DFT results

Calculations on 1T-PdS$_2$ with HSE yield a mean density of states in a window of roughly ±0.2 eV centred on E$_F$ of 0.167 states/eV per atom and an average band velocity magnitude at E$_F$ of 3.642 10⁵ m/s.
Calculations on Co2Al2Si [P-3m1] (-2% uniaxial strain along [0001]) with GGA-PBEsol yield a mean density of states in a window of roughly ±0.2 eV centred on E$_F$ of 0.610 states/eV per atom, an energy difference ΔE with respect to the unstrained lattice of 4.683 meV atom⁻¹ and a stress along the uniaxial loading direction (positive for tension) of -6.007 GPa.
With r2SCAN+SOC, we obtain for Ti$_2$Sn [P6$_3$/mmc, No. 194] (pressure: 12 GPa) (remark: doubtful: the average over energy may be far from the value at the Fermi level itself, and can even change the other way) a mean density of states in a window of roughly ±0.2 eV centred on E$_F$ of 0.399 states/eV per atom.
With MS-B86bl, we obtain for Nb$_3$VC$_2$N$_2$ [R-3m, No. 166] a mean density of states in a window of roughly ±0.2 eV centred on E$_F$ of 0.536 states/eV per atom.
Calculations on MnCo [Pmma, No. 51] (ε$_{biax}$ = +1% in the (001) plane, all other strains zero) with WC yield a mean density of states in a window of roughly ±0.2 eV centred on E$_F$ of 1.022 states/eV per atom and an average band velocity magnitude at E$_F$ of 2.722 10⁵ m/s.
With HSE, we obtain for Y$_3$Sb$_2$Te [P-3m1, No. 164] a mean density of states in a window of roughly ±0.2 eV centred on E$_F$ of 0.275 states/eV per atom.
With LDA, we obtain for half-Heusler CdCuSb a mean density of states in a window of roughly ±0.2 eV centred on E$_F$ of 0.300 states/eV per atom and an average band velocity magnitude at E$_F$ of 8.947 10⁵ m/s.
Calculations on SrLaAg$_2$Sb$_2$ [P-3m1, No. 164] (in the SrLaPd$_2$Sb$_2$ lattice) with r2SCAN+rVV10 yield a mean density of states in a window of roughly ±0.2 eV centred on E$_F$ of 0.338 states/eV per atom.
Calculations on LiTcF$_6$ [Fm-3m, No. 225] with GGA-PBEsol yield a mean density of states in a window of roughly ±0.2 eV centred on E$_F$ of 1.692 states/eV per atom, a Hill-averaged shear modulus G$_H$ of 16.19 GPa, a Hill-averaged Young's modulus of 41.67 GPa, a C11 of 63.87 GPa, a C12 of 17.01 GPa and a C44 of 12.59 GPa.
Calculations on MoB$_3$ [R-3m, No. 166] (ε$_{biax}$ = +2.4% in the (0001) plane, all other strains zero) with LDA (VWN) yield a mean density of states in a window of roughly ±0.2 eV centred on E$_F$ of 0.124 states/eV per atom.
With r²SCAN, we obtain for YAsTe [P4/nmm, No. 129] (in the ScAsTe lattice) a mean density of states in a window of roughly ±0.2 eV centred on E$_F$ of 0.319 states/eV per atom.
With vdW-DF3-opt1, we obtain for Au$_4$AgIn [C2/m, No. 12] (uniaxial ε_[001] = +1.6%, ε$_⊥$ = 0) a mean density of states in a window of roughly ±0.2 eV centred on E$_F$ of 0.325 states/eV per atom.
Calculations on Hf$_2$VCN$_2$ [Cm, No. 8] with HSE yield a mean density of states in a window of roughly ±0.2 eV centred on E$_F$ of 0.484 states/eV per atom.
With LDA, we obtain for CrB-type YGe (+3.6% shear deformation between [010] and [100]) a mean density of states in a window of roughly ±0.2 eV centred on E$_F$ of 0.499 states/eV per atom, an average band velocity magnitude at E$_F$ of 4.555 10⁵ m/s, an energy difference ΔE with respect to the unstrained lattice of 4.849 meV atom⁻¹ and a τ$_{shear}$ of 1.990 GPa.
Calculations on TiAgB [Cmcm] with AM05 yield a mean density of states in a window of roughly ±0.2 eV centred on E$_F$ of 0.419 states/eV per atom.
Calculations on NiAs-type ScTe (ε$_{biax}$ = +2% in the (11-20) plane, all other strains zero) with HSE yield a mean density of states in a window of roughly ±0.2 eV centred on E$_F$ of 0.542 states/eV per atom, an average band velocity magnitude at E$_F$ of 4.566 10⁵ m/s, an energy difference ΔE with respect to the unstrained lattice of 10.40 meV atom⁻¹ and an average in-plane normal stress (+ tensile, − compressive) of 3.110 GPa.
Calculations on LaY$_2$Cu [P4mm, No. 99] with WC yield a mean density of states in a window of roughly ±0.2 eV centred on E$_F$ of 1.449 states/eV per atom.
Calculations on PtRhB$_2$ [I-4m2, No. 119] (pressure: 1.5 GPa) with r2SCAN+D3(BJ)+SOC yield a mean density of states in a window of roughly ±0.2 eV centred on E$_F$ of 0.458 states/eV per atom and an average band velocity magnitude at E$_F$ of 4.858 10⁵ m/s.
Calculations on Cr$_2$Fe [P-3m1, No. 164] (pressure: 2.5 GPa) with PBEsol+SOC yield a mean density of states in a window of roughly ±0.2 eV centred on E$_F$ of 1.397 states/eV per atom, a largest local magnetic moment (spin contribution) of 1.815 μB and a maximum absolute local orbital moment of 0.039 μB.
Calculations on Hf4Fe [I4/m] (at 6 GPa) with GGA-PBEsol yield a mean density of states in a window of roughly ±0.2 eV centred on E$_F$ of 1.033 states/eV per atom, a spin polarization near the Fermi level of 4.28 % and a largest local magnetic moment (spin contribution) of 0.316 μB.
With GGA-PBEsol, we obtain for In$_2$GaN$_2$As [P3m1, No. 156] (+3% shear deformation between [1-100] and [11-20]) a mean density of states in a window of roughly ±0.2 eV centred on E$_F$ of 0.095 states/eV per atom, an energy difference ΔE with respect to the unstrained lattice of 2.597 meV atom⁻¹ and a τ$_{shear}$ of 1.509 GPa.
With LAK, we obtain for ordered Ge$_{0.75}$Sn$_{0.25}$ [R-3m, No. 166] a mean density of states in a window of roughly ±0.2 eV centred on E$_F$ of 0.025 states/eV per atom.
Calculations on SrPd$_2$Al$_3$ [P6/mmm, No. 191] with LAK yield a mean density of states in a window of roughly ±0.2 eV centred on E$_F$ of 0.534 states/eV per atom.
Calculations on BaCrNiAs$_2$ [I-4m2, No. 119] (pressure: 16 GPa) with vdW-DF-cx yield a mean density of states in a window of roughly ±0.2 eV centred on E$_F$ of 0.533 states/eV per atom, a spin polarization near the Fermi level of 22.03 % and a largest local magnetic moment (spin contribution) of 1.907 μB.